DFT results

When polar orthorhombic (Pca21) ZrO2 with Sn on 6.25% of the cation sites ((001) film at +2% biaxial strain, one quasi-random Zr30Sn2O64 cell, lowest unconstrained path found for polarization reversal in 32 formula units) is calculated with DFT (LDA) (remark: not checked against measurements; the path passes a structure below both polar states; its saddle is one of uniform reversal), the ferroelectric switching barrier is 17.0 meV per formula unit.
We ran DFT-r2SCAN on vacancy-compensated Zn-doped Pca2₁ Hf0.5Zr0.5O2, Zn on 3.12% of cation sites and vacancies on 1.56% of O sites ((001)-oriented film at 0% epitaxial strain, biaxial, one Zr16Hf15ZnO63 special quasirandom structure, uniform switching through the t-phase) (remark: not checked against measurements) and found that its ferroelectric switching barrier is 46.6 meV per formula unit, its energy of the switched state referenced to the as-built state, dopants staying on the same sites is 10.3 meV per formula unit and its ferroelectric polarization P_s along c, half of the total reversal 2P_s is 47.7 μC/cm².
We ran DFT-r2SCAN on Be/Si co-substituted wurtzite AlN with cation-site fractions of 25% Be and 25% Si (stress-free, single Al24Be12Si12N48 special quasirandom structure, lowest-barrier path found without constraints for polarization reversal in 48 formula units) (remark: not checked against measurements) and found that its ferroelectric switching barrier is 83.5 meV per formula unit.
When Zn/Ti co-substituted wurtzite AlN with cation-site fractions of 16.7% Zn and 16.7% Ti ((0001) film, -2% biaxial strain, one Al32Zn8Ti8N48 SQS, lowest-barrier unconstrained switching path found, 48 f.u.) is calculated with DFT-r2SCAN (remark: not checked against measurements), the ferroelectric switching barrier is 87.5 meV per formula unit.
We ran DFT (LDA) on wurtzite ZnO doped with 8.33% Ca on the cation sites ((0001) film, +2% biaxial strain, one Zn44Ca4O48 SQS, lowest-barrier unconstrained switching path found, 48 f.u.) (remark: not checked against measurements) and found that its ferroelectric switching barrier is 48.1 meV per formula unit.
We ran DFT-r2SCAN on wurtzite ZnO doped with 8.33% Cd on the cation sites ((0001) epitaxial film, biaxial strain of -3%, alloy modelled by one Zn44Cd4O48 SQS, spatially uniform P reversal passing through hexagonal BN-like layers) (remark: not checked against measurements) and found that its ferroelectric switching barrier is 361.4 meV per formula unit, its energy of the switched state referenced to the as-built state, dopants staying on the same sites is 0.0 meV per formula unit and its ferroelectric polarization P_s along c, half of the total reversal 2P_s is 96.1 μC/cm².
When wurtzite AlN with Mg on 12.5% of the cation sites and Zr on 12.5% of the cation sites, with the dopants filling adjacent basal planes in turn (stress-free, Al36Mg6Zr6N48 cell, uniform polarization reversal through the layered hexagonal structure) is calculated with HSE06 on r2SCAN+rVV10 geometries (remark: not checked against measurements), the ferroelectric switching barrier is 168.7 meV per formula unit.
We ran HSE06 on r2SCAN+rVV10 geometries on vacancy-compensated Be-doped Pca2₁ HfO2, Be on 3.12% of cation sites and vacancies on 1.56% of O sites ((001)-oriented film at +2% epitaxial strain, biaxial, one Hf31BeO63 special quasirandom structure, uniform switching in which polar layers become spacers and vice versa) (remark: not checked against measurements; the path passes a structure below both polar states) and found that its ferroelectric switching barrier is 25.4 meV per formula unit.
We ran r2SCAN+rVV10 on polar orthorhombic (Pca21) HfO2 with Lu on 6.25% of the cation sites and compensating vacancies on 1.56% of the O sites ((111) film at -2% biaxial strain, one quasi-random Hf30Lu2O63 cell, lowest unconstrained path found for polarization reversal in 32 formula units) (remark: not checked against measurements) and found that its ferroelectric switching barrier is 41.6 meV per formula unit.
We ran DFT-PBEsol on Ca/Zr co-substituted wurtzite AlN with cation-site fractions of 16.7% Ca and 16.7% Zr ((0001) film, +1% biaxial strain, one Al32Ca8Zr8N48 SQS, lowest-barrier unconstrained switching path found, 48 f.u.) (remark: not checked against measurements) and found that its ferroelectric switching barrier is 39.2 meV per formula unit.
We ran DFT (LDA) on wurtzite AlN:Hf with 6.25% cation-site substitution and 2.08% of cation sites vacant for charge compensation ((0001) film, -3% biaxial strain, one Al44Hf3N48 SQS, lowest-barrier unconstrained switching path found, 48 f.u.) (remark: not checked against measurements) and found that its ferroelectric switching barrier is 86.4 meV per formula unit.
When wurtzite ZnO doped with 25% Ca on the cation sites ((0001) film, -2% biaxial strain, one Zn36Ca12O48 SQS, lowest-barrier unconstrained switching path found, 48 f.u.) is calculated with DFT-r2SCAN (remark: not checked against measurements), the ferroelectric switching barrier is 44.8 meV per formula unit.